compound; symmetry; system; theory; result
CdZnW2O8; P2; -1.2% uniaxial strain along [100]; PBEsol; "unit cell dimension a 4.780 angstrom; length of lattice vector b 5.874 angstrom; lattice parameter c 5.020 angstrom; crystal density 7.936 g/cm³; average distance from each atom to its closest neighbor 1.894 angstrom; minimum first-shell distance around Zn 2.045 angstrom"
TiNiAl2; Fm-3m; -; PBE; "crystal density 4.692 g/cm³; average distance from each atom to its closest neighbor 2.642 angstrom; unit cell dimension a 6.102 angstrom; average nearest-neighbor distance at the 8-coordinate Ti site 2.642 angstrom"